crystal, space group, theory, remark, calculated band gap [eV], experimental value
CuCrHfS4, Cm, HSE06, -, 1.62, -
La4P3Se, Cmmm, r2SCAN+rVV10, -, 0.00, -
Cs4PCl, R-3m, HSE06, -, 0.50, -
Na3YCr2S6, C2/m, r²SCAN, -, 1.94, -
C8H8N4O2S, Cc, HSE06, -, 4.75, -
weberite-type La3TaO7, -, GW (G0W0 from r2SCAN), -, 5.79, band gap 4.6 eV (orthorhombic weberite)
Ti2OsPdSb2, I-42d, HSE06, -, 1.15, -
Rb2KNaO2, Ibam, r²SCAN, -, 2.41, -
Pu2Ir3Zn, R-3m, r²SCAN, -, 0.00, -
MgAg6Zn, P4/mmm, r²SCAN, -, 0.00, -
Na2Os4O7(SeO3)4, P-1, r²SCAN, -, 0.32, -
Ti4GeSiC2, P-6m2, r²SCAN, -, 0.00, -
C16H12O2, P21, HSE06, -, 3.36, -
CsNi2F6, Fd-3m, HSE06, -, 0.00, -
Cs2KLaCl6, P21/c, r2SCAN+rVV10, -, 5.46, -
Tl3LaSm2Te6, C2/m, HSE06, 4f levels left out, 1.06, -
MgSnGe2O6, C2/c, HSE06, -, 3.05, -
TlSmS2, R-3m, GW (G0W0 from r2SCAN), 4f levels left out, 2.75, -
cuprous sulfate (Cu2SO4), Fddd, GW (G0W0 from r2SCAN), -, 3.09, -
FeAs2O6, C2/m, HSE06, -, 2.48, -
TiIr4Zn2Ge, P4/mmm, HSE06, -, 0.00, -
Rh2Bi5, C2/c, r2SCAN+rVV10, -, 0.00, -
Ca5Sb4, Cmce, HSE06, -, 0.30, -
SnMoF6, C2/m, HSE06, -, 1.99, -